Calculated properties

optB88-vdW//rev-vdW-DF2 gives the reaction Ti(N(CH3)2)3(Cp)* → Ti(N(CH3)2)3* + (Cp)* on Si-terminated TiSi(210) (axes b < c < a) (remark: the same calculation in rev-vdW-DF2 missed its lab check) a barrier height from the adsorbed reactant to the transition state of 0.66 eV and a transition-state energy referenced to the vapor-phase reactant of -0.68 eV.
r²SCAN+rVV10 predicts that a shorted capacitor of polar (Pca21) ZrO2 (001) between V(110) electrodes (8 cation planes thick, bcc V strained to fit the film, abrupt single-domain model, polarization counted from cubic fluorite) (remark: not checked against measurements) has an out-of-plane lattice strain in the center of the film relative to bulk under the same in-plane strain of 0.3 % and a bulk-averaged out-of-plane polar cation–anion offset Δz_bulk of 0.29 Å.
CCSD(T)//ωB97X-D3(BJ) predicts that the gas-phase dissociative ionization e⁻ + YH(OMe)2 → Y(OMe)2⁺ + H + 2 e⁻ (remark: not checked against measurements) has a 0 K thermochemical limit for the reaction of 8.43 eV.
r²SCAN-D4/SMD//B3LYP-D4 gives the aqueous cleavage of the Sn-O bond of Sn(OH)3-OIn(OH)2(H2O) (a cluster model of an oxide of In, Ga, Zn or Sn, such as IGZO or ITO) by oxalic acid (1 M etchant, 3 more waters treated explicitly, bond from the metal to the incoming group forms first) (remark: this method missed its lab check; the metal has fewer neighbors than in many solids, so may react far more easily than its film; the metal may hold too few waters; ωB97M-V's barriers on metals are below measured ones; forms with a further bridge, which can be much lower, were left out) a maximum Gibbs energy rise from the reactants or any minimum to a later transition state at 25 °C of 67.3 kJ mol⁻¹ and a base-10 logarithm of the per-bond Eyring rate in s⁻¹ at 25 °C and an etchant concentration of 1 mol L⁻¹ of 1.0.
transition-state theory on rev-vdW-DF2//r²SCAN+rVV10 gives (cyclopentadienyl)tris(dimethylamido)hafnium adsorbed on a full inhibitor layer of butanal (bound by butanal → C4H7O* + ½ H2; 3.8 per nm²), less one molecule per cell, on bare Ru(0001) slab (simulation cell cross-section 1.57 nm²) (remark: not checked against measurements; the inhibitors move aside, over an unknown barrier; with estimated vibrations) a base-10 logarithm of the rate constant for desorption of the intact molecule in s⁻¹ at 150 °C of 11.6.
DFT-r2SCAN predicts that Gd-doped m-ZrO2 (P21/c), 6.25 cat% Gd, with 1.56% compensating O vacancies (in-plane cell vectors of the polar phase's (001) plane scaled by +2% biaxial strain, own orientation of lowest energy, one special quasi-random Zr30Gd2O63 cell) (remark: not checked against measurements) has a ΔE vs. polar Pca21 film of -70.4 meV per formula unit.
r²SCAN + Landauer transport predicts that substitutional Si on the Al site at the Σ5(210)[001] symmetric tilt grain boundary of CsCl-type RuAl (solute coverage 2.51 atoms/nm²) (remark: this method missed its lab check on pure metals' clean boundaries; may not be converged) has a RA_doped − RA_clean of 0.26 fΩ m², an areal resistance of 2.07 fΩ m², an electron reflection coefficient R (mean) of 73.4 % and a Landauer G/A of 0.3551 ×10¹⁵ S/m².
DFT-HSE06 gives the W interstitial (W_i) in Ge a nearest-neighbour W–Ge distance, charge state +1 of 2.47 Å and a nearest-neighbour W–Ge distance, charge state 0 of 2.45 Å.